Calculated properties

crystal & symmetry & theory & result \\
\hline
1T-niobium diselenide & P-3m1 & r2SCAN+rVV10 & average net Bader charge per Nb atom 1.58 e; average net Bader charge per Se atom -0.79 e \\
CrSeCl & P3m1 & r2SCAN+rVV10 & average net Bader charge per Cr atom 1.34 e; average net Bader charge per Se atom -0.68 e; average net Bader charge per Cl atom -0.66 e \\